## Ga0.75Mo0.25P (F-43m), random alloy
DFT (r2SCAN) results
ΔH_f: -0.28 eV per atom

## FeₓSc₁₋ₓF₃ (x = 0.75) (R3̄c, No. 167), disordered solid solution
r²SCAN+U results
ΔH_f: -3.04 eV per atom

## wurtzite InAs (P6₃mc, No. 186)
r²SCAN+rVV10 results
ΔH_f: -0.35 eV per atom
experimental value: InAs (F-43m): formation enthalpy = -58.6 kJ/mol (298 K)

## Al3YC3 (R-3m), random alloy
DFT (r2SCAN) results
remark: The cell didn't keep the structure that is given, since its atoms moved up to 1.2 Å from their sites, so its values are those of a distorted form
ΔH_f: -0.13 eV per atom